Simulation summary

formula, space group, case, method, result
Y2PtAg, Amm2, -, r2SCAN+SOC, density of states within about 0.2 eV of the Fermi level 0.597 states/eV per atom; mean Fermi velocity 4.345 10⁵ m/s
CsC8, P6/mmm, -, N12-SX, density of states within about 0.2 eV of the Fermi level 0.166 states/eV per atom
monoclinic Y2Fe2CSi2, "C2/m, #12", P = 3 GPa, r2SCAN, density of states within about 0.2 eV of the Fermi level 0.427 states/eV per atom
cubic Pt2CuLi, "Fm-3m, #225", constrained to the Pt2CuZn lattice, r2SCAN+D3(BJ)-ATM, density of states within about 0.2 eV of the Fermi level 0.674 states/eV per atom; mean Fermi velocity 3.965 10⁵ m/s
tetragonal RuCu, "I4_1/amd, #141", -, MGGAC, density of states within about 0.2 eV of the Fermi level 0.991 states/eV per atom; mean Fermi velocity 3.312 10⁵ m/s
CrB-type vanadium monoboride, "Cmcm, #63", -, optB88-vdW, density of states within about 0.2 eV of the Fermi level 0.316 states/eV per atom; mean Fermi velocity 3.888 10⁵ m/s
monoclinic Al4NPSb2, "Pm, #6", constrained to the Al4NPAs2 lattice, TASK, density of states within about 0.2 eV of the Fermi level 0.050 states/eV per atom
rhombohedral Pt3Au2, "R-3m, #166", "+1.5% shear, axes [11-20] and [0001]", LDA, density of states within about 0.2 eV of the Fermi level 1.015 states/eV per atom
tetragonal CuSc2ZrO, "P4/mmm, #123", -, HISS, density of states within about 0.2 eV of the Fermi level 0.309 states/eV per atom
orthorhombic SrAlPt2Ga4, "Amm2, #38", -, TPSS, density of states within about 0.2 eV of the Fermi level 0.368 states/eV per atom
cubic Zn2Ge, "Fm-3m, #225", -, WC, density of states within about 0.2 eV of the Fermi level 0.185 states/eV per atom; mean Fermi velocity 10.50 10⁵ m/s; elastic constant C12 68.64 GPa
HfGaS, P4/nmm, -, HSE06, density of states within about 0.2 eV of the Fermi level 0.245 states/eV per atom